Calculated properties

- orthorhombic Mn2B3 (Cmcm, No. 63), face: (0 1 0): a learned potential, on slabs that it relaxed and DFT didn't area-weighted surface energy of the Wulff shape (MLIP-relaxed slabs, no DFT relaxation) 2.46 J/m², relative area of the predominant {hkl} family on the equilibrium crystal shape (ECS), from MLIP-optimized slabs without DFT reoptimization 55 %, equilibrium crystal shape (ECS) flatness (slabs relaxed by ML potential, not DFT) 1.107, Wulff shape elongation (MLIP-relaxed slabs, no DFT relaxation) 1.05, sphericity of the equilibrium crystal shape from slabs relaxed with a machine-learning potential rather than DFT 0.93, Wulff area fraction of {010} from slabs relaxed with a machine-learned potential and not with DFT 4 %
- tetragonal MnPt4Zn3 (I4/mmm, No. 139): a learned potential, on slabs that it relaxed and DFT didn't area-weighted surface energy of the Wulff shape (MLIP-relaxed slabs, no DFT relaxation) 1.98 J/m², relative area of the predominant {hkl} family on the equilibrium crystal shape (ECS), from MLIP-optimized slabs without DFT reoptimization 57.6 %, equilibrium crystal shape (ECS) flatness (slabs relaxed by ML potential, not DFT) 1.06, Wulff shape elongation (MLIP-relaxed slabs, no DFT relaxation) 1, sphericity of the equilibrium crystal shape from slabs relaxed with a machine-learning potential rather than DFT 0.94
- hexagonal Hf5Al3 (P63/mcm, No. 193): a learned potential, on slabs that it relaxed and DFT didn't area-weighted surface energy of the Wulff shape (MLIP-relaxed slabs, no DFT relaxation) 2.11 J/m², relative area of the predominant {hkl} family on the equilibrium crystal shape (ECS), from MLIP-optimized slabs without DFT reoptimization 35 %, equilibrium crystal shape (ECS) flatness (slabs relaxed by ML potential, not DFT) 1.078, Wulff shape elongation (MLIP-relaxed slabs, no DFT relaxation) 1, sphericity of the equilibrium crystal shape from slabs relaxed with a machine-learning potential rather than DFT 0.98
- orthorhombic Sc3Te (Cmcm, No. 63): a learned potential, on slabs that it relaxed and DFT didn't area-weighted surface energy of the Wulff shape (MLIP-relaxed slabs, no DFT relaxation) 1.22 J/m², relative area of the predominant {hkl} family on the equilibrium crystal shape (ECS), from MLIP-optimized slabs without DFT reoptimization 26 %, equilibrium crystal shape (ECS) flatness (slabs relaxed by ML potential, not DFT) 1.11, Wulff shape elongation (MLIP-relaxed slabs, no DFT relaxation) 1, sphericity of the equilibrium crystal shape from slabs relaxed with a machine-learning potential rather than DFT 0.97
- monoclinic SnTe5 (P2/m, No. 10): a learned potential, on slabs that it relaxed and DFT didn't area-weighted surface energy of the Wulff shape (MLIP-relaxed slabs, no DFT relaxation) 0.33 J/m², relative area of the predominant {hkl} family on the equilibrium crystal shape (ECS), from MLIP-optimized slabs without DFT reoptimization 25 %, equilibrium crystal shape (ECS) flatness (slabs relaxed by ML potential, not DFT) 1.18, Wulff shape elongation (MLIP-relaxed slabs, no DFT relaxation) 1.029, sphericity of the equilibrium crystal shape from slabs relaxed with a machine-learning potential rather than DFT 0.94
- cubic perovskite BaFeO3: a learned potential, on slabs that it relaxed and DFT didn't area-weighted surface energy of the Wulff shape (MLIP-relaxed slabs, no DFT relaxation) 0.768 J/m², relative area of the predominant {hkl} family on the equilibrium crystal shape (ECS), from MLIP-optimized slabs without DFT reoptimization 100 %, equilibrium crystal shape (ECS) flatness (slabs relaxed by ML potential, not DFT) 1, Wulff shape elongation (MLIP-relaxed slabs, no DFT relaxation) 1, sphericity of the equilibrium crystal shape from slabs relaxed with a machine-learning potential rather than DFT 0.95
- orthorhombic Lu2FeC4 (Ibam, No. 72): a learned potential, on slabs that it relaxed and DFT didn't area-weighted surface energy of the Wulff shape (MLIP-relaxed slabs, no DFT relaxation) 1.75 J/m², relative area of the predominant {hkl} family on the equilibrium crystal shape (ECS), from MLIP-optimized slabs without DFT reoptimization 39 %, equilibrium crystal shape (ECS) flatness (slabs relaxed by ML potential, not DFT) 1.26, Wulff shape elongation (MLIP-relaxed slabs, no DFT relaxation) 1.38, sphericity of the equilibrium crystal shape from slabs relaxed with a machine-learning potential rather than DFT 0.88
- cubic Ti3Ta3N (Fd-3m, No. 227): a learned potential, on slabs that it relaxed and DFT didn't area-weighted surface energy of the Wulff shape (MLIP-relaxed slabs, no DFT relaxation) 1.969 J/m², relative area of the predominant {hkl} family on the equilibrium crystal shape (ECS), from MLIP-optimized slabs without DFT reoptimization 28 %, equilibrium crystal shape (ECS) flatness (slabs relaxed by ML potential, not DFT) 1, Wulff shape elongation (MLIP-relaxed slabs, no DFT relaxation) 1, sphericity of the equilibrium crystal shape from slabs relaxed with a machine-learning potential rather than DFT 0.97